Computed values

diamond cubic Si in Fd-3m, C–vacancy pair (C(Si)–V(Si)), charge -2, C1 but nearly Cs symmetry, local vibrational mode: the highest of 2 by PBEsol at r²SCAN's lattice (remark: the ground state's spin is unsure) → harmonic vibrational frequency (64-site supercell, single k-point) 774 cm-1
a-SiO₂ terminated by OH at an areal density of 4.1 nm⁻², band of the bend of OH bonded to Si (mixed with the Si-O stretch of OH bonded to Si; motion of the slab's own bonds; the lower in wavenumber of 2 such; one mode per cell) at the reacting site before the step O-H* + Si2Cl6 → O-Si(SiCl3)Cl2* + HCl (SiCl3 = trichlorosilyl), supercell cross-section 1.5 nm² by rev-vdW-DF2 (remark: such values missed their lab check in r2SCAN+rVV10; one small patch, and a learned potential made the glass; less sure, as it couples to atoms that were held) → harmonic vibrational wavenumber ν̃ 817 cm-1